Simulation summary

Cu2CoSnSe4 [I-42m] by revTPSS -> density of states within about 0.2 eV of the Fermi level 0.194 states/eV per atom, spin polarisation near the Fermi level -26.73 %, largest spin moment on one atom 2.189 μB
Ir2 Pt7 [P-31m, #162] by HSE -> density of states within about 0.2 eV of the Fermi level 1.250 states/eV per atom
Co1 Te1 Y3 [P2_1/m, #11], +1.5% shear strain between [010] and [100] by r²SCAN -> density of states within about 0.2 eV of the Fermi level 0.635 states/eV per atom, energy relative to the unstrained cell 0.667 meV/atom, shear stress 0.542 GPa
Al2 Dy6 O1 [Fm-3m, #225] by HSE -> density of states within about 0.2 eV of the Fermi level 0.534 states/eV per atom, spin polarisation near the Fermi level 64.18 %, largest spin moment on one atom 5.121 μB